Compound  Case  Method  Remark  Result
amorphous In-Zn-O with In:Zn = 1:2  O atom (of a hydroxyl; neighbours Zn at 1.99 Å (which has 3 O), In at 2.17 Å (6 O), In at 2.30 Å (6 O); H at 1.025 Å; 1.03 Å from the defect) at interstitial H (charge -1; as a hydroxyl; nearest metals Zn at 2.3 Å, Zn at 2.5 Å, In at 2.6 Å, In at 2.6 Å and In at 2.8 Å)  DFT-r2SCAN  such values missed their lab check; a learned potential made the glass; it may ionize in a larger cell; metals trap two of the electrons, and in HSE06 such forms are almost never as stable as charge +1; includes a lasting rearrangement of the glass  nuclear quadrupole coupling constant C_Q of ¹⁷O -2.88 MHz; quadrupolar asymmetry parameter η_Q 0.34
amorphous In-Ga-O with In:Ga = 2:1  O atom (bonded to 3 In and 1 Ga at 1.94 to 2.27 Å), defect-free, quenched sample 3  LAK on r2SCAN geometries  such values missed their lab check; a learned potential made the glass; the sign means little, as η is near 1  nuclear quadrupole coupling constant C_Q of ¹⁷O 1.90 MHz
amorphous Ga-Zn-O with Ga:Zn = 5:1  O atom (bonded to 3 Ga; 3.17 Å from the defect) (the higher in coupling of 2 such) at an O vacancy (charge +2; the missing O was bonded to 3 Ga; nearest metals Ga at 1.9 Å, Ga at 2.8 Å, Ga at 2.9 Å, Ga at 3.1 Å and Ga at 3.6 Å)  DFT-r2SCAN  such values missed their lab check; a learned potential made the glass; includes a lasting rearrangement of the glass  nuclear quadrupole coupling constant C_Q of ¹⁷O 6.41 MHz; quadrupolar asymmetry parameter η_Q 0.08
amorphous InGaZnO4 (cooled at 3 K/ps)  O atom (bonded to 2 In and 1 Zn; to 2 In, 1 Ga and 1 Zn without the defect; 2.95 Å from the defect) at an O vacancy with one H 2.1 Å away (charge -1; as H on metal; the missing O was bonded to 2 In, 1 Ga and 1 Zn; the metals nearest to the vacant site are In at 1.3 Å, In at 2.1 Å, Ga at 2.3 Å, Zn at 2.7 Å and Ga at 3.4 Å)  HSE06 on r2SCAN geometries  such values missed their lab check; a learned potential made the glass; metals trap two of the electrons, and in HSE06 such forms are almost never as stable as charge +1  nuclear quadrupole coupling constant C_Q of ¹⁷O -3.04 MHz
amorphous In-Ga-O with In:Ga = 1:2  O atom (bonded to 1 In and 3 Ga at 1.91 to 2.16 Å), defect-free, quenched sample 5  r2SCAN with semicore states  such values missed their lab check; a learned potential made the glass  nuclear quadrupole coupling constant C_Q of ¹⁷O -1.85 MHz
amorphous Ga-Zn oxide (Ga:Zn = 1:1)  O atom (bonded to 2 Ga and 1 Zn; to 1 Ga and 2 Zn without the defect; 1.81 Å from the defect) at an O vacancy with one H 2.8 Å away (charge -1; as H on metal; the missing O was bonded to 2 Ga and 1 Zn; the metals nearest to the vacant site are Ga at 1.5 Å, Zn at 1.9 Å, Ga at 2.1 Å, Zn at 3.3 Å and Ga at 3.4 Å)  LAK on r2SCAN geometries  such values missed their lab check; a learned potential made the glass; metals trap two of the electrons  nuclear quadrupole coupling constant C_Q of ¹⁷O 4.20 MHz
amorphous In-Ga-Zn oxide (In:Ga:Zn = 5:1:3)  O atom (bonded to 2 In and 2 Zn; to 3 In and 2 Zn without the defect; 2.63 Å from the defect) at an O vacancy holding one H (charge -1; as H on metal; the missing O was bonded to 3 In and 1 Zn; nearest metals In at 2.0 Å, In at 2.0 Å, Zn at 2.3 Å, In at 2.5 Å and In at 3.7 Å)  HSE06 on r2SCAN geometries  such values missed their lab check; a learned potential made the glass; it may ionize in a larger cell; metals trap two of the electrons, and in HSE06 such forms are almost never as stable as charge +1  nuclear quadrupole coupling constant C_Q of ¹⁷O -1.66 MHz
amorphous In-Zn-O with In:Zn = 1:3  O atom (bonded to 4 Zn at 1.94 to 2.05 Å), defect-free, quenched sample 5  LAK on r2SCAN geometries  such values missed their lab check; a learned potential made the glass; the sign means little, as η is near 1  nuclear quadrupole coupling constant C_Q of ¹⁷O -2.22 MHz